First-principles data

## bare tetragonal SrTiO3(001), SrO-ended, ordered monolayer of the thiol C18H38S (R-SH → RS* + H*, R = octadecyl, H* on a surface anion), 1-molecule cell, 3.3 molecules/nm²
rev-vdW-DF2 results
remark: this kind of calculation missed its lab check; such tilts were far too large
chain tilt θt away from the perpendicular to the surface: 54 °

## silicon dioxide, recoiling Si atom, alpha-quartz phase, 4 bonds to oxygen, simulation cell of 180 atoms at 0 K, initial velocity roughly 3° from [0001] and 42° from head-on to a bonded neighbour, O atom 4.3 Å forward along that line and 0.9 Å off it, one run with recoil energy 46.9 eV
r2SCAN molecular dynamics results
recoil atom displacement after 36.71 fs: 4.31 Å
recoil atom displacement after 55.16 fs: 5.02 Å
recoil atom displacement after 82.89 fs: 5.85 Å
recoil atom displacement after 124.14 fs: 6.39 Å
recoil atom displacement after 184.8 fs: 6.29 Å
recoil atom displacement after 275.71 fs: 5.49 Å

## surface reaction cyclo[CH(SiCl2)CHCHCHCH]* → cyclo[CH(SiCl)CHCHCHCH]* + Cl* over the Si-terminated (210) facet of HfSi (axes b < c < a)
rev-vdW-DF2 results
chlorine-silicon distance in the activated complex (bond being broken): 2.70 Å
magnitude of the TS imaginary frequency with the slab atoms held fixed: 106 cm-1
net Bader charge of the adsorbate at the transition state: -0.96 e
zero-point energy correction to the forward activation energy: -0.01 eV

## cation-deficient wurtzite Al0.75Sc0.25N with 2.08% of cation sites vacant to compensate Hf on 6.25% of cation sites, Al32Sc12Hf3N48 SQS (one configuration), (0001) film strained biaxially by +1%, homogeneous +P to -P or reverse switching through the layered hexagonal structure
PBEsol results
remark: the same calculation in r2SCAN+rVV10 missed its lab check; real films switch at far lower fields
homogeneous-switching coercive field from the path's steepest slope, forward: 12.9 MV/cm
intrinsic coercive field from the maximum slope of the switching path, backward: 12.3 MV/cm

## gas-phase ligand exchange between RhCl3 and Ga(CH3)3 to form Rh(CH3)Cl2 and Ga(CH3)2Cl
PW6B95-D3(BJ)//ωB97X-D3(BJ) results
remark: not checked against measurements; a ground state's spin is unsure
TS enthalpy at 298 K relative to separated reactants (singlet pathway, step 2 of 2): -113.8 kJ/mol

## clean (110) surface of molybdenum, band of the bend of NH bonded to C and two Mo (mixed with the bend of CH bonded to two C and two Mo; the highest in wavenumber of 3 such; one mode per cell) at the reacting site after the step aniline → NHPh* + H* (aniline dissociates at a bond to H), simulation cell of 1.1 nm²
r2SCAN+rVV10 results
remark: such values missed their lab check in r2SCAN+rVV10; the product may have lower forms
vibrational frequency in the harmonic approximation: 1161 cm-1

## fluorinated m-HfO2(-111) at a coverage of 18.3 F atoms nm⁻², surface F atom (bonded to Hf, and to Zr of the adsorbate; level with the adsorbate-free surface's top heavy atom) beside intact adsorbed ZrCp(NMe2)3, adsorbate coverage of 0.76 per nm²
r2SCAN ΔSCF on r2SCAN+rVV10 geometries results
remark: its lab check passed, but had no case like this; the surface is metastable, as it has a lower form; partly dissociated, with a bond stretched by over 18%; a bond of the surface opens
F 1s core ionization energy (relative to the vacuum level of the surface with no adsorbate, calibrated using one experimental peak): 692.14 eV

## V_Si near the interface of HfO2/SiO2 on Si(110), 0.6 Å into the Si from interface 4, the lower (110) face of Si against SiO2, at a site bonded to 1 O + 3 Si
TASK results
remark: one site in one model; one charge is only metastable; the defect moves or rebonds away from this site; includes a wider rearrangement of the stack; not converged with the cell's size; the same calculation in HSE06 missed its lab check
defect level (+2/0) above EV of silicon: -0.06 eV
defect level (+1/0) above EV of silicon: -0.17 eV
defect level (0/-2) above EV of silicon: 1.23 eV
defect level (-1/-2) above EV of silicon: 1.24 eV

## Ru(acac)2(CO)2* -> Ru(acac)2(CO)* + CO* on Ru(0001), O precoverage 5.0 per nm², 1.59 nm² cell, acac: acetylacetonate
r2SCAN+rVV10//rev-vdW-DF2 results
remark: the same calculation in rev-vdW-DF2 missed its lab check on clean surfaces' barriers
activation energy (Ea) relative to the adsorbed reactant state: 0.38 eV
coverage-induced shift of the transition-state energy from its clean-surface value, both relative to the gas phase: 0.54 eV

## H loss from SiH3CH3* to give SiH2CH3* and H* on the Si-terminated (112) facet of tetragonal-phase MoSi2 already carrying 8.1 Cl adatoms per nm², A = 1.24 nm²
rev-vdW-DF2 results
remark: this method missed its lab check on clean surfaces' barriers; the layer has a lower arrangement that the search missed; the surface itself rearranges; the layer rearranges into a higher form than its reference, and a lower one may exist; may include a further rebuilding of the surface; it binds differently on the clean surface
coverage-induced shift of the transition-state energy from its clean-surface value, both relative to the gas phase: 1.30 eV

## a-GaZnO (Ga:Zn = 1:5), Zn atom (bonded to 4 O and 1 H; to 5 O without the defect; 2.09 Å from the defect) at an O vacancy holding one H (charge +1; as H on metal; the missing O was bonded to 1 Ga and 3 Zn; nearest metals Zn at 1.7 Å, Zn at 2.1 Å, Zn at 2.2 Å, Ga at 3.0 Å and Zn at 3.4 Å)
HSE06 on r2SCAN geometries results
remark: such values missed their lab check; a learned potential made the glass
nuclear quadrupole coupling constant C_Q of ⁶⁷Zn: 17.6 MHz

## a-InGaO (In:Ga = 1:2), O atom (bonded to 1 In and 2 Ga; 3.60 Å from the defect) at interstitial H (charge -1; as H on metal; nearest metals Ga at 1.7 Å, In at 1.9 Å, Ga at 3.0 Å, Ga at 3.3 Å and In at 3.3 Å)
r2SCAN results
remark: not checked against measurements; a learned potential made the glass; usually not the lowest form at this charge; without the cell's charged background, about 0.2 eV higher per unit of positive charge; with the core hole its sign may differ
initial-state chemical shift of the O 1s binding energy from its mean in the defect-free film: -0.75 eV
initial-state O 1s core-level binding energy shift relative to the same atom in the defect-free structure: -0.26 eV

## unfunctionalized (10-10) face of ZnO in the wurtzite structure, Cl atom (bonded to Mo, and to Zn of the surface) of intact adsorbed MoO2Cl2, adsorbate coverage of 0.75 per nm²
HSE06 ΔSCF on r2SCAN+rVV10 geometries results
remark: its lab check passed, but had no case like this; partly dissociated, with a bond stretched by over 18%; at best metastable, as a reacted form is lower
Cl 2p3/2 core ionization energy (relative to the vacuum level of the surface with no adsorbate, calibrated using one experimental peak): 204.09 eV

## initially bare Ge(100), with buckled dimers (p(2×2)), then modified (added HF: 4.7 per nm²), recoil ejection of F from the surface, kick along the outward normal to the F atom, which has 1 F-Ge bond to the surface and is outermost, 1.28 nm² cell at 0 K, one trajectory after a recoil of 5.554 eV
r2SCAN molecular dynamics results
fluorine height increase Δh at 7.55 fs: 0.53 Å
fluorine height increase Δh at 16.39 fs: 1.04 Å
fluorine height increase Δh at 26.89 fs: 1.53 Å
fluorine height increase Δh at 40.39 fs: 2.04 Å
fluorine height increase Δh at 55.39 fs: 2.54 Å

## isolated V adatom on O-terminated TiN(111) (a full O monolayer in place of the next N layer)
transition-state theory on RPBE with r2SCAN+rVV10's prefactor results
remark: the same calculation in r2SCAN+rVV10 missed its lab check on barriers; functionals disagree on its spin; an idealized termination
rate constant k_hop(25 °C) per path, easiest direction: 0.068 s⁻¹
rate constant k_hop(100 °C) per path, easiest direction: 42 s⁻¹
rate constant k_hop(250 °C) per path, easiest direction: 65000 s⁻¹
rate constant k_hop(400 °C) per path, easiest direction: 3.8e+06 s⁻¹

## InAlP2(P-4m2):O_P 6.25%, 1.4×10²¹ cm⁻³, ordered alloy, periodic dopants in charge state q = 0, undoped lattice parameters from r2SCAN, w/o SOC
LAK on r2SCAN geometries results
remark: not checked against measurements; other states lie between the host-like edges
theoretical bandgap shift upon doping, measured between the host-like band edges: 0.242 eV

## Si–Si bond scission by HF2⁻ in water for the silicon model cluster Si(SiH3)(OH)2–SiH3, associative pathway, 4 additional explicit waters, etchant concentration 1 mol/L
ωB97M-V/SMD//B3LYP-D4 results
remark: this method missed its lab check; in ωB97M-V/SMD it lies below a neighboring minimum, so is no barrier from that side
ΔG‡ of TS4 measured from the separated reactants at 25 °C (step with 3 H transfers): 30.8 kJ/mol

## amorphous Al2O3 between TiN(001) electrodes with 5.2 more O per nm², O atom (bonded to 3 Al at 1.73 to 1.90 Å; 2.8 Å from the defect's centre; 3.5 Å into the amorphous Al2O3 from the electrode's outer plane) at interstitial O (1.7 Å into the amorphous Al2O3 from the electrode's outer plane) in a stack
r2SCAN ΔSCF results
remark: atoms' shifts narrowly missed their lab check; one small model of the interface; the stack has a lower, rebuilt form; includes a wider rearrangement of the stack; atoms move off their sites; the oxide's binding energies are probably too high
O 1s BE (vs. EF, calibrated to one measured line): 530.51 eV

## diamond cubic silicon, Ti at a substitutional site (TiSi)
DD-RSH-CAM results
remark: less sure for a partly filled d or f shell; this method missed its lab check
trap level Et − Ev (0/−): 0.88 eV
trap depth Ec − Et (0/−): 0.20 eV
measured: Si (Fd-3m): defect level above the valence band 0.26 eV (for Ti, acceptor), defect level below the conduction band 0.09 eV (single crystal, for Ti, acceptor, -/0, DLTS)

## Li-Ta co-doped h-BN-like AlN (16.7% Li, 16.7% Ta of cation sites), constrained to be planar, cell and ions relaxed to zero stress, single Al32Li8Ta8N48 SQS cell
r2SCAN+rVV10 results
average AIM (Bader) charge of Al: 2.52 e
average AIM (Bader) charge of Li: 0.88 e
average AIM (Bader) charge of Ta: 2.54 e
average AIM (Bader) charge of N: -2.25 e

## cubic boron nitride [F-43m], C-C pair (CB–CB), most stable geometry for each charge state
HSE06 results
remark: not checked against measurements
V_rel (q = 0): 2.4 Å^3
lowest (most negative or least positive) strain derivative of the formation energy among defect orientations, (001) biaxial tension, q = 0: -135 meV/%
upper bound over defect orientations of the formation energy change per unit tensile biaxial strain in the (001) plane, defect charge 0: -13 meV/%
minimum ∂E_form/∂ε over orientations, uniaxial tension along [110] with lateral relaxation, charge state 0: -96 meV/%
strain derivative of the defect formation energy for uniaxial stress along [110] (tensile strain positive), charge state 0, maximum over defect orientations: 83 meV/%

## the reaction Ta(CH3)(NH)Cl2* → Ta(NH)Cl2* + CH3* on N-terminated ε-TaN(10-11)
harmonic transition-state theory on optB88-vdW//rev-vdW-DF2 results
remark: the same calculation in rev-vdW-DF2 missed its lab check on barriers; the barrier may be far too high, as the path may not begin at the reactant's lowest pose; DFT didn't follow the whole path
log10 of the forward rate constant in s⁻¹ at 200 °C: 5.7
log10 of the forward rate constant in s⁻¹ at 300 °C: 6.9
log10 of the forward rate constant in s⁻¹ at 400 °C: 7.8
log10 of the reverse rate coefficient in s⁻¹ per surface site at 300 °C, for unit coverages of the reacting species: 0.8

## a-InGaZnO (In:Ga:Zn = 5:1:3), O atom (neighbours Zn at 1.90 Å (which has 4 O), Zn at 2.01 Å (4 O), Zn at 2.03 Å (4 O), In at 2.29 Å (5 O); 3.36 Å from the defect) at an O vacancy (charge +2; the missing O was bonded to 2 In and 2 Zn; nearest metals In at 2.1 Å, Zn at 2.4 Å, In at 2.6 Å, Zn at 2.8 Å and Zn at 2.8 Å), spectrum broadened by 1 eV, photon energies calibrated using the experimental ZnO peak
r2SCAN with a full core hole results
remark: such values missed their lab check; a learned potential made the glass; includes a lasting rearrangement of the glass
O K-edge absorption onset at a cross section of 0.25 Mb: 531.64 eV
O K-edge XAS centroid (528–548 eV): 538.53 eV
energy of the 1st of 3 peaks in the oxygen K-edge X-ray absorption spectrum: 533.7 eV
E_peak (O K-edge XAS, 2nd of 3 peaks): 536.9 eV
hν at O K-edge XAS peak 3 of 3: 547.0 eV

## reaction Si3H8* → SiH3SiH2* + SiH3* on Si-terminated Mo3Si(110) precovered with 3.7 N(CH3)2 per nm², A = 1.35 nm²
r2SCAN+rVV10//rev-vdW-DF2 results
remark: the same calculation in rev-vdW-DF2 missed its lab check on clean surfaces' barriers; the layer rearranges into a higher form than its reference, and a lower one may exist; the search may have missed a lower arrangement of the layer
transition-state energy relative to the gas-phase reactant: -1.42 eV
coverage-induced shift of the transition-state energy from its clean-surface value, both relative to the gas phase: 0.36 eV